Calculated properties

silver zinc indium telluride (AgZn$_{2}$InTe$_{4}$) (space group I$\bar{4}$2m) / HSE06+D3 / formation energy per atom -0.41 eV per atom
AsBiCa$_{2}$O$_{6}$ (space group Cmc2$_{1}$) / DFT (r2SCAN) / formation energy per atom -2.31 eV per atom
CN$_{4}$Y$_{2}$Zr$_{3}$ (space group R3m) / DFT (r2SCAN) / formation energy per atom -1.78 eV per atom
CdKMgS$_{3}$SeY (space group R3m) / r2SCAN+rVV10 / formation energy per atom -1.68 eV per atom
manganese cobalt silicide (Mn$_{3}$Co$_{8}$Si$_{5}$) (space group Pm$\bar{3}$m) / DFT (r2SCAN) / formation energy per atom -0.48 eV per atom
AcZrO2N (space group Pna21) / DFT (r2SCAN) / formation energy per atom -3.05 eV per atom
Sr3Cu2Sc2O5Te2 (space group I4/mmm) / DFT (r2SCAN) / formation energy per atom -2.54 eV per atom
Ba$_{4}$PoS$_{3}$ (space group C2/m) / r2SCANh / formation energy per atom -2.30 eV per atom
Sb2O3 (space group Pccn) / r2SCAN+rVV10 / formation energy per atom -1.44 eV per atom; vs lab value: formation enthalpy = -708.6 kJ/mol (valentinite, 298.15 K)
BCrGe$_{15}$Nb$_{31}$ (space group Cm) / DFT-PBEsol / formation energy per atom -0.47 eV per atom
SeO2 (space group I4/m) / r2SCAN+rVV10 / formation energy per atom -0.69 eV per atom; vs lab value: SeO2 (tetragonal, P42/mbc): formation enthalpy = -0.7787 eV/atom (298.15 K)
antifluorite potassium monoxide (space group Fm$\bar{3}$m) / DFT (r2SCAN) / formation energy per atom -1.17 eV per atom; vs lab value: formation enthalpy = -363.2 kJ/mol (antifluorite, 298 K)
fergusonite lanthanum orthoniobate (space group C2/c) / r2SCAN+rVV10 / formation energy per atom -3.47 eV per atom
uranium nickel silicide (UNiSi$_{2}$) (space group Cmcm) / DFT (r2SCAN) / formation energy per atom -0.66 eV per atom
Ba4Pd2SnO8 (space group Immm) / hybrid DFT (HSE06) / formation energy per atom -2.00 eV per atom
RbH$_{3}$C$_{4}$O$_{4}$Cl$_{4}$ (space group P$\bar{1}$) / HSE06+D3 / formation energy per atom -0.85 eV per atom
MgPd4 (space group Cmmm) / DFT (r2SCAN) / formation energy per atom -0.39 eV per atom
Rb5CuPu6Cl36 (space group R3) / r2SCAN+U / formation energy per atom -1.74 eV per atom
nickel beryllium silicide (Ni$_{3}$BeSi$_{2}$) (space group Pnma) / DFT (r2SCAN) / formation energy per atom -0.39 eV per atom
mercury bismuth antimonide (Hg$_{3}$Bi$_{2}$Sb$_{2}$) (space group R$\bar{3}$m) / r2SCAN+D4 / formation energy per atom 0.04 eV per atom
chalcopyrite MgP$_{2}$Sn / DFT (r2SCAN) / formation energy per atom -0.41 eV per atom
Al$_{3}$BCaO$_{7}$ (space group P$\bar{1}$) / hybrid DFT (HSE06) / formation energy per atom -3.02 eV per atom
SeTe (space group P1) / r2SCAN+rVV10 / formation energy per atom -0.01 eV per atom
lanthanum cadmium palladium oxide (La$_{2}$CdPdO$_{6}$) (space group P2$_{1}$/c) / DFT (r2SCAN) / formation energy per atom -2.34 eV per atom